First-principles data

Within DFT-PBE, a (010) slab of CN2Ta3 (Ama2, #40) (4.5 Å thin film) is found to have an electronic DOS in a window of about ±0.2 eV centered on the Fermi energy of 0.838 states/eV per atom. Within DFT-PBEsol, a (110) slab of Mn-Ni-Zn compound Mn2NiZn (P4/mmm, #123) (6.1 Å thin film) is found to have an electronic DOS in a window of about ±0.2 eV centered on the Fermi energy of 0.584 states/eV per atom, a near-EF spin polarization of -24.74 % and a maximum spin magnetic moment on a single atom of 3.492 μ_B. Within DFT (LDA), the (110) surface of L10 NiPt (P4/mmm) (9.5 Å film) is found to have an electronic DOS in a window of about ±0.2 eV centered on the Fermi energy of 1.873 states/eV per atom, a near-EF spin polarization of -32.18 % and a maximum spin magnetic moment on a single atom of 0.611 μ_B. A (11-20) slab of TiAl (titanium aluminide) (P-6m2, #187) (7.1 Å thin film) was studied in DFT-PBE, where its electronic DOS in a window of about ±0.2 eV centered on the Fermi energy equals 0.889 states/eV per atom. the Nb-W compound NbW4 (Fmmm, #69) was studied in DFT-PBE, where its electronic DOS in a window of about ±0.2 eV centered on the Fermi energy equals 0.410 states/eV per atom. The (0001) surface of AuAg2 (P-3m1) (21.7 Å film) was studied in DFT-PBEsol, where its electronic DOS in a window of about ±0.2 eV centered on the Fermi energy equals 0.300 states/eV per atom. Within DFT-PBE, a slab cut parallel to the (110) plane of W (tungsten) (~13 Å thick) is found to have an electronic DOS in a window of about ±0.2 eV centered on the Fermi energy of 0.612 states/eV per atom. Within rev-vdW-DF2, a 2D form of VOCl (vanadium(III) oxide chloride) (Pmmn, #59) (2-layer slab) is found to have an electronic DOS in a window of about ±0.2 eV centered on the Fermi energy of 0.785 states/eV per atom, a near-EF spin polarization of 100 % and a maximum spin magnetic moment on a single atom of 1.872 μ_B. Within DFT-PBEsol, AlAsFe6N2 (I-42m, #121) is found to have an electronic DOS in a window of about ±0.2 eV centered on the Fermi energy of 0.638 states/eV per atom, a near-EF spin polarization of 11.72 % and a maximum spin magnetic moment on a single atom of 1.731 μ_B. Within rev-vdW-DF2, a sheet of HfZrSe2Te2 (P2/m) (1 layer) is found to have an electronic DOS in a window of about ±0.2 eV centered on the Fermi energy of 0.128 states/eV per atom. Within DFT-PBEsol, the (10-10) surface of MnPdTe2 (P-3m1) (3.6 Å film) is found to have an electronic DOS in a window of about ±0.2 eV centered on the Fermi energy of 0.629 states/eV per atom, a near-EF spin polarization of -17.09 % and a maximum spin magnetic moment on a single atom of 3.977 μ_B. Within RPBE, the Mn-Fe compound Mn2Fe3 (Fmmm, #69) is found to have an electronic DOS in a window of about ±0.2 eV centered on the Fermi energy of 1.189 states/eV per atom, a near-EF spin polarization of 54.57 % and a maximum spin magnetic moment on a single atom of 2.149 μ_B. Within PBE+D3(BJ), a 2D form of copper tin oxide (CuSnO2) (P4mm, #99) (1 layer thick) (remark: doubtful) is found to have an electronic DOS in a window of about ±0.2 eV centered on the Fermi energy of 0.255 states/eV per atom. A (11-20) slab of Ni-Cu compound NiCu (P-6m2, #187) (3.7 Å thin film) was studied in DFT-PBEsol, where its electronic DOS in a window of about ±0.2 eV centered on the Fermi energy equals 1.043 states/eV per atom, its near-EF spin polarization equals -63.34 % and its maximum spin magnetic moment on a single atom equals 0.611 μ_B. A (110) slab of face-centered cubic copper (9.0 Å thin film) was studied in DFT-PBEsol, where its electronic DOS in a window of about ±0.2 eV centered on the Fermi energy equals 0.352 states/eV per atom. Within PBE+D3(BJ), a 2D form of niobium bismuth chloride (NbBiCl) (P3m1, #156) (3-layer slab) is found to have an electronic DOS in a window of about ±0.2 eV centered on the Fermi energy of 0.551 states/eV per atom. Within DFT-PBEsol, a (001) slab of orthorhombic cobalt monophosphide (8.2 Å thin film) is found to have an electronic DOS in a window of about ±0.2 eV centered on the Fermi energy of 0.364 states/eV per atom. Within DFT-PBE, a slab cut parallel to the (10-10) plane of scandium copper silicide (ScCuSi) (thickness ≈ 11 Å, indices referred to the ordered cell) is found to have an electronic DOS in a window of about ±0.2 eV centered on the Fermi energy of 0.293 states/eV per atom. Within DFT-PBEsol, a (001) slab of ZrAs2 (zirconium diarsenide) (Pnma, #62) (18.0 Å thin film) (remark: doubtful) is found to have an electronic DOS in a window of about ±0.2 eV centered on the Fermi energy of 0.111 states/eV per atom. Within rev-vdW-DF2, a (100) slab of SrSi (strontium monosilicide) (Cmcm, #63) (9.4 Å thin film) is found to have an electronic DOS in a window of about ±0.2 eV centered on the Fermi energy of 0.597 states/eV per atom. Within DFT-PBEsol, the (010) surface of VPtNi (Imm2) (9.1 Å film) is found to have an electronic DOS in a window of about ±0.2 eV centered on the Fermi energy of 1.336 states/eV per atom. Nb2W3 (C2/m) was studied in AM05, where its electronic DOS in a window of about ±0.2 eV centered on the Fermi energy equals 0.490 states/eV per atom. A slab cut parallel to the (100) plane of Ir-Rh compound IrRh5 (~13 Å slab cut parallel to {111} of the cubic parent structure, with Pt occupying the outermost Rh sites) was studied in DFT-PBEsol (remark: doubtful), where its electronic DOS in a window of about ±0.2 eV centered on the Fermi energy equals 1.375 states/eV per atom. The (11-20) surface of Co2NiSi6 (P-3m1) (7.5 Å film) was studied in DFT-PBEsol, where its electronic DOS in a window of about ±0.2 eV centered on the Fermi energy equals 0.531 states/eV per atom. A (110) slab of Al-Ru compound Al2Ru (Fm-3m, #225) (4.1 Å thin film) was studied in DFT (LDA), where its electronic DOS in a window of about ±0.2 eV centered on the Fermi energy equals 0.439 states/eV per atom. A (11-20) slab of lanthanum aluminum germanide (LaAl2Ge2) (P-3m1, #164) (6.5 Å thin film) was studied in DFT (LDA), where its electronic DOS in a window of about ±0.2 eV centered on the Fermi energy equals 0.331 states/eV per atom. Within DFT-PBE, a slab cut parallel to the (11-20) plane of NbB2 (niobium diboride) (ca. 9 Å thick, outermost niobium exchanged for hafnium) is found to have an electronic DOS in a window of about ±0.2 eV centered on the Fermi energy of 0.138 states/eV per atom. A (110) film of MnGa (about 9 Å thick ({100} on the underlying cubic axes)) was studied in DFT-PBEsol, where its electronic DOS in a window of about ±0.2 eV centered on the Fermi energy equals 0.658 states/eV per atom, its near-EF spin polarization equals -2.24 % and its maximum spin magnetic moment on a single atom equals 2.652 μ_B. Within PBE+D3(BJ), a 2D form of niobium tungsten molybdenum sulfide (Nb2WMoS8) (Cm, #8) (2-layer slab) is found to have an electronic DOS in a window of about ±0.2 eV centered on the Fermi energy of 0.476 states/eV per atom. Within DFT-PBE, a (11-20) slab of GeSiW2 (P-6m2, #187) (4.7 Å thin film) (remark: doubtful) is found to have an electronic DOS in a window of about ±0.2 eV centered on the Fermi energy of 0.296 states/eV per atom. Within DFT-PBE, L12 AuCu3 is found to have an electronic DOS in a window of about ±0.2 eV centered on the Fermi energy of 0.314 states/eV per atom. Within DFT-PBEsol, a (101) slab of CuO (copper(II) oxide) (P42/mmc, #131) (10.3 Å thin film) is found to have an electronic DOS in a window of about ±0.2 eV centered on the Fermi energy of 0.583 states/eV per atom.